With PBEsol ΔSCF on r2SCAN+rVV10 geometries, we obtain for a surface Ga atom (bonded to 4 O, and to O of the adsorbate; 2.2 Å below the adsorbate-free surface's top heavy atom) beside intact adsorbed MoO2Cl2 on InGaZnO4 (amorphous, bare surface) (θ = 0.86 nm⁻²) (remark: its lab check passed, but had no case like this; one small patch, and a learned potential made the glass; partly dissociated, with a bond stretched by over 18%; at best metastable, as a reacted form is lower) a gallium 2p3/2 core-electron binding energy shift (ΔCEBE) from the same level in the substrate of 0.58 eV.
With r2SCAN ΔSCF on r2SCAN+rVV10 geometries, we obtain for a surface Ga atom (bonded to 3 N, and to O of the adsorbate; level with the adsorbate-free surface's top heavy atom; Ga-N 1.90 to 1.93 Å, Ga-adsorbate O 1.87 Å) beside reacted acetylacetone (enol) (split into C5H7O2 (on Ga) and H (on N)) on GaN(10-10) (clean surface) (θ = 1.01 nm⁻²) (remark: its lab check passed, but had no case like this; other products may be lower) a gallium 2p3/2 core-electron binding energy shift (ΔCEBE) from the same level in the substrate of 0.69 eV, a Ga 2p3/2 XPS shift due to initial-state effects, measured from the substrate's own peak of 0.36 eV and a Ga 2p3/2 final-state shift vs. the substrate line of 0.33 eV.
Calculations on a Ga atom (in C2H6Ga; bonded to 2 C, and to As of the surface) of reacted GaMe3 (split into C2H6Ga (on As) and CH3 (on Ga)) on bare GaAs(110) (coverage 0.74 per nm²) with HSE06 ΔSCF on r2SCAN+rVV10 geometries (remark: its lab check passed, but had no case like this; other products may be lower) yield a gallium 2p3/2 core-electron binding energy shift (ΔCEBE) from the same level in the substrate of 0.58 eV.